Simulation summary

Calculations on CdZn3Te4 (Amm2, No. 38) (uniaxial strain ε = +2.4% along [001]) with PBE+D3 yield a strain-induced change in total energy of 1.805 meV/atom and a uniaxial normal stress (compression negative) of 0.868 GPa.